At the harmonic transition-state theory on r2SCAN+rVV10//rev-vdW-DF2 level, the reaction AlH2(acac)* → AlH2* + acac* on Al-terminated RuAl(100) (acac: acetylacetonate) (remark: the same calculation in rev-vdW-DF2 missed its lab check on barriers; an earlier saddle may be higher) shows a log10 of the forward rate coefficient in s⁻¹ at 200 °C of -3.6, a log10 of the forward rate coefficient in s⁻¹ at 300 °C of -0.2, a log10 of the forward rate coefficient in s⁻¹ at 400 °C of 2.1, a log₁₀(k_−1/s⁻¹), reverse step, per site with θ = 1 for each reacting adsorbate, T = 300 °C of 11.2 and a log10 of the reactive sticking probability at 300 °C of 0.0.
According to harmonic transition-state theory on rev-vdW-DF2, NiI* → Ni* + I* on NiSi(111) (Ni/Si termination) (remark: this method missed its lab check on barriers) has a log10 of the forward rate coefficient in s⁻¹ at 200 °C of 7.8, a log10 of the forward rate coefficient in s⁻¹ at 300 °C of 8.5, a log10 of the forward rate coefficient in s⁻¹ at 400 °C of 9.1 and a log₁₀(k_−1/s⁻¹), reverse step, per site with θ = 1 for each reacting adsorbate, T = 300 °C of 9.6.
At the LAK with a full core hole on r2SCAN geometries level, an O atom (neighbours Ga at 1.94 Å (which has 5 O), Zn at 2.02 Å (4 O), In at 2.11 Å (5 O), Zn at 2.27 Å (5 O)) in amorphous InGaZnO4 of low density (5.53 g/cm³) (defect-free, quenched sample 4, 1 eV broadening, energy scale calibrated to ZnO's measured peak) (remark: not checked against measurements; a learned potential made the glass) shows a X-ray absorption cross-section σ at O K-edge peak 1 of 2 of 0.92 Mb and an O K-edge XAS peak cross-section (peak 2 of 2) of 0.47 Mb.
According to scalar-relativistic r2SCAN, the He + Zn system (two neutral atoms in free space) (vs. E_cm, classical scattering on the repulsive part of V(r), lowest state found) (remark: not checked against measurements) has a MTCS at 100 eV of 1.25 Å², a MTCS at 300 eV of 0.585 Å², a MTCS at 1000 eV of 0.229 Å² and a MTCS at 3000 eV of 0.0831 Å².
At the DFT-PBEsol level, the Si-for-Al substitution at the coincidence-type interphase boundary between (110)-oriented NiAl and (0001)-oriented Ru (1 solute per 0.93 nm², 8:15 surface unit cell match, twist angle 30°, Ru strain -0.2% and -2.2%) (remark: the same calculation in r2SCAN missed its lab check; an idealized interface, with no sites tried inside the Ru; the conductor would break within itself first) shows a free-surface minus interface segregation energy per solute atom (Rice-Wang, negative = embrittling), with the solute on the Ru fracture surface of 1.69 eV.
At the DLPNO-CCSD(T)/CBS//B3LYP-D4 plus ωB97M-V/SMD solvation level, the hydrolysis of the Si–Cl bond of Si(OH)₃-Cl in water (microsolvated by 3 additional waters, in pure water, associative channel) (remark: this method missed its lab check; the change with temperature is unreliable) shows a base-10 logarithm of the per-bond Eyring rate (s⁻¹) in neat water at 80 °C of 5.0 and a base-10 logarithm of the per-bond Eyring rate (s⁻¹) in neat water at 160 °C of 4.9.
At the DD-r2SCAN level, Hf-site P (P_Hf) in baddeleyite-type hafnium oxide (lowest formation energy configuration for each q) (remark: not checked against measurements) shows a relaxation volume of the defect with charge -1, electron chemical potential at the VBM of 7.9 Å³, an Ω_rel for q = -1 with E_F at the conduction-band minimum of 6.6 Å³, a strain derivative of the defect formation energy, dE_f/dε, for biaxial tension in the (001) plane, q = -1, E_F at the VBM of -66 meV/% and a dE^f/dε under [100] uniaxial tension, charge state -1, E_F = E_V of -126 meV/%.
According to DD-PBE0, oxygen interstitial defect in a-In-Ga-O, In/Ga = 3/1 (at a site where it rests at charge 0 as a peroxide ion, with O bonded to In at 2.12 Å, In at 2.13 Å, In at 2.63 Å, and O bonded to In at 2.16 Å, In at 2.41 Å, In at 2.54 Å, Fermi level at the conduction band minimum, against ½O2) (remark: a learned potential made the glass; not checked against measurements, and a related check on crystals missed; a single hole may be bound too weakly; one site in one model) has a charged-state formation energy (q = -1) of 0.51 eV.
According to r2SCAN + Boltzmann transport with a constant mean free path, C15 Pt₂Na (space group Fd-3m) (r2SCAN-relaxed structure) (remark: this method missed its lab check) has an apparent carrier concentration from the magnitude of the mean Hall coefficient at 295 K of 3.49 ×10²² cm⁻³ and a 295 K Hall mobility per nm of MFP of 1.37 cm2/V·s.
According to HSE06 (relaxed in HSE06), oxygen vacancy in amorphous mixed In–Ga oxide, metal ratio In:Ga = 1:1 (remark: a learned potential made the glass; probably too shallow; leaves out levels buried in the valence band; some of its traps are shallow in r2SCAN, and may ionise in a larger cell) has a SD over sites of the filled KS defect level, q = 0 of 0.36 eV.
At the DFT-r2SCAN level, an O atom (neighbours Ga at 2.01 Å (which has 5 O), In at 2.03 Å (4 O), In at 2.27 Å (5 O), In at 2.27 Å (5 O); 2.59 Å from the defect) at an O vacancy (charge 0; the missing O was bonded to 4 In; nearest metals In at 1.7 Å, In at 1.9 Å, In at 2.4 Å, In at 2.7 Å and In at 3.6 Å) in amorphous InGaZnO_x (In/Ga/Zn molar ratio 2/1/1) (remark: such values missed their lab check; a learned potential made the glass) shows an oxygen-17 quadrupolar coupling C_Q of -2.13 MHz and an EFG tensor asymmetry of 0.52.
At the DFT (LDA) level, a 5-layer stack of WS2 in AbA CaC AcA CaC AbA stacking (sites lettered from the bottom, anions in capitals) (remark: not checked against measurements) shows a ⟨φ⟩_2 − ⟨φ⟩_1 (layer averages of the electrostatic potential at the atoms, numbered from the lowest layer) of 89.5 mV, a ⟨φ⟩_3 − ⟨φ⟩_2 (layer averages of the electrostatic potential at the atoms, numbered from the lowest layer) of -0.1 mV, a ⟨φ⟩_4 − ⟨φ⟩_3 (layer averages of the electrostatic potential at the atoms, numbered from the lowest layer) of 0.1 mV and a ⟨φ⟩_5 − ⟨φ⟩_4 (layer averages of the electrostatic potential at the atoms, numbered from the lowest layer) of -89.5 mV.
According to PBEsol on r2SCAN geometries, interstitial Si in Ta4N5 (space group I4/m) (remark: not checked against measurements) has a heat of solution of Si from bulk silicon of 2.08 eV.
According to r2SCAN-D4/SMD//B3LYP-D4 with no outer waters, the aqueous conversion of [ScF(OH)(H2O)4]⁺ (octahedral, singlet) to [ScF(OH)(H2O)5]⁺ (pentagonal bipyramidal, singlet) (balancing H2O in the liquid state) (remark: not checked against measurements) has a standard Gibbs free energy change at 25 °C of 15.6 kJ mol⁻¹.
At the r2SCAN+rVV10 level, CF₃/α-cristobalite SiO₂(101), single-silanol density 4.9 nm⁻² (coverage 0.61 per nm², reacted: split into CHOF2 (with OH from the surface, unbound) and F (on Si), 1 C-F bond opened) (remark: this method missed its lab check; other products may be lower) shows an adsorption energy with surface reaction, referenced to the gas-phase molecule (exothermic negative) of -1.11 eV.
According to ωB97M-V without VV10//ωB97X-D3(BJ), gaseous SrCp (name: (cyclopentadienyl)strontium) (remark: not checked against measurements) has an average static electronic dipole polarizability of 31.2 Å³.